First-principles data

crystal; space group; system; method; result
monoclinic SnCl4·8H2O; C2/c, #15; -; r2SCAN + SOC; "spin-orbit-induced spin splitting in the valence band 0.00 meV; valence-band spin-splitting coefficient α 0.00 eV Å; conduction-electron spin splitting 0.00 meV; spin-splitting parameter α of the conduction band 0.00 eV Å"
orthorhombic intermetallic LaZn3; Pmmn, #59; -; DFT-r2SCAN; "CIELAB lightness L* 81; colour parameter a* -1; b* (CIELAB color) 0.00; C* 1"
hexagonal intermetallic Y3Cu2Ag3; P-62m, #189; -; DFT-r2SCAN; "main component Vzz of the EFG tensor at Y 3.50 ×10²¹ V/m²; η of the EFG at Y 0.51; main component Vzz of the EFG tensor at Cu 3.80 ×10²¹ V/m²; η of the EFG at Cu 0.00; unsigned quadrupole coupling constant (QCC) of Cu 20.2 MHz; highest-frequency Cu NQR line 10.1 MHz"
monoclinic silver manganese bromide (Ag3MnBr8); C2/m, #12; -; r2SCAN+U+rVV10; "main component Vzz of the EFG tensor at Mn 3.53 ×10²¹ V/m²; η of the EFG at Mn 0.22; unsigned quadrupole coupling constant (QCC) of Mn 28.1 MHz; highest-frequency Mn NQR line 8.36 MHz"
tetragonal lanthanum titanium germanide (LaTiGe); P4/nmm, #129; -; DFT-r2SCAN; "Bader partial charge averaged over La sites 1.12 e; Bader partial charge averaged over Ti sites 0.92 e; Bader partial charge averaged over Ge sites -2.04 e"
monoclinic HgTl2SiF6; C2/m, #12; -; r2SCAN shifted to the HSE06 gap; "E_onset (direct absorption, α = 1/μm) 4.30 eV; calculated blueshift of the absorption onset from the bandgap 0.97 eV; E_onset (direct absorption, α = 10/μm) 4.34 eV; direct contribution to the absorption coefficient at 589 nm 0.00 per μm; ideal PCE at 0.5 μm absorber thickness (direct transitions only) 0.0 %"
tetragonal MnSbF4; I41/amd, #141; -; r2SCAN+U; "electron effective mass for density of states calculations 3.7 m₀; Nc at room temperature 1.8e+20 cm^-3; spacing of the two lowest conduction bands in the spin channel of the CBM 1.10 eV; hole effective mass 0.69 m₀; valence band DOS mass 2.6 m₀; VB effective density of states at room temperature 1e+20 cm^-3"
Sr2ZnGe2Si; P63/mmc; -; DFT-r2SCAN; B0 54 GPa
trigonal rubidium cerium copper phosphide (RbCeCu2P2); P-3m1, #164; -; DFT-r2SCAN; "plasma energy 0.90 eV; root-mean-square Fermi velocity 1.54 ×10⁵ m/s; ρ0λ product 129 ×10⁻¹⁶ Ω m²; minimum plasma frequency 0.19 eV; plasma frequency along the direction where it is highest 1.10 eV; ρλ product along the best axis 87.3 ×10⁻¹⁶ Ω m²"
tetragonal intermetallic LaRhAl3; I4mm, #107; -; DFT-r2SCAN; "nearest-neighbour bond length d(Rh–Al) 2.46 Å; nearest-neighbour bond length d(La–Al) 3.21 Å"
hexagonal yttrium vanadium tin germanide (YV6Sn4Ge2); P6/mmm, #191; recoil-free γ-ray resonance absorption by tin-119; DFT-r2SCAN; mean isomer shift δ with respect to CaSnO3 or SnO2 1.82 mm/s
TiTa3Co2; Fmm2; -; DFT-r2SCAN; "imaginary dielectric function ε2 (interband only) at 3 eV 21; imaginary dielectric function ε2 (interband only) at 5 eV 12"
orthorhombic barium thulium copper oxide (Ba2TmCu4O8); Cmmm, #65; -; DFT-r2SCAN; "11 component of the elastic stiffness tensor in Voigt notation 295 GPa; 12 component of the elastic stiffness tensor in Voigt notation 77.4 GPa; 13 component of the elastic stiffness tensor in Voigt notation 115 GPa; 22 component of the elastic stiffness tensor in Voigt notation 150 GPa; 23 component of the elastic stiffness tensor in Voigt notation 55.5 GPa; 33 component of the elastic stiffness tensor in Voigt notation 204 GPa"
tetragonal intermetallic YPtIn6; P4/mmm, #123; -; DFT-r2SCAN; cell volume per atom 24.6 A^3/atom
rhombohedral BaNiC2O6; R-3, #148; -; DFT-HSE06; magnitude of the largest Ni magnetic moment within atomic spheres 1.75 μB
tetragonal intermetallic Ni9PdPt2; P4/mmm, #123; -; DFT-r2SCAN; "nearest-neighbour bond length d(Ni–Pt) 2.55 Å; first-neighbor distance r(Ni–Ni) 2.56 Å; nearest-neighbour bond length d(Ni–Pd) 2.56 Å"
hexagonal cerium rhodium lead hydride (CeRhPbH2); P63/mmc, #194; -; DFT-r2SCAN; DOS at the Fermi level 0.66 per eV per atom
orthorhombic calcium manganese oxide (CaMn2O4); Fddd, #70; -; r2SCAN+U; "electron effective mass for density of states calculations 2.1 m₀; Nc at room temperature 7.8e+19 cm^-3; spacing of the two lowest conduction bands in the spin channel of the CBM 0.13 eV; hole effective mass 2.5 m₀; valence band DOS mass 2.8 m₀; VB effective density of states at room temperature 1.2e+20 cm^-3"
rhombohedral C8H12FeK2N12; R-3, #148; -; r2SCAN+rVV10; "Bader partial charge averaged over K sites 0.88 e; Bader partial charge averaged over Fe sites 1.03 e; Bader partial charge averaged over C sites 1.05 e; Bader partial charge averaged over N sites -1.42 e; Bader partial charge averaged over H sites 0.48 e"
C2H6MnO6; P21/c; -; r2SCAN+U+rVV10; Curie–Weiss θ -4.8 K
orthorhombic Tl2B2S5; Cmcm, #63; -; r2SCAN+rVV10; conduction-band effective mass 1.20 m₀
monoclinic thallium yttrium uranium selenide (Tl2YUSe4); P2/m, #10; -; r2SCAN+rVV10 shifted to the HSE06 gap; "refractive index extrapolated to infinite wavelength 3.03; ε∞ 9.17; 589 nm refractive index 2.53; zero-frequency electronic birefringence Δn(0) 0.485; Δn(589 nm) 0.756; E_onset (direct absorption, α = 1/μm) 1.02 eV"
orthorhombic lanthanum ytterbium selenide (LaYbSe3); Cmcm, #63; -; r2SCAN+rVV10; "44 component of the elastic stiffness tensor in Voigt notation 25.1 GPa; 55 component of the elastic stiffness tensor in Voigt notation 28.6 GPa; 66 component of the elastic stiffness tensor in Voigt notation 31.8 GPa"
monoclinic scandium palladium germanide (Sc2PdGe); P21/m, #11; -; DFT-r2SCAN; "reflectance at a wavelength of 450 nm 42 %; reflectance at a wavelength of 550 nm 52 %; reflectance at a wavelength of 633 nm 54 %; reflectance at a wavelength of 650 nm 55 %"